First-principles data

Compound & Theory & Remark & Γ_hop per path on the terrace at 400 °C [s⁻¹] \\
\hline
isolated Ti adatom at the A step of stepped Co(0001) (square microfacet) & transition-state theory on RPBE & the same calculation in r2SCAN+rVV10 missed its lab check on barriers; only a scale, as the barrier is under 3 kT & 1.7e+11 \\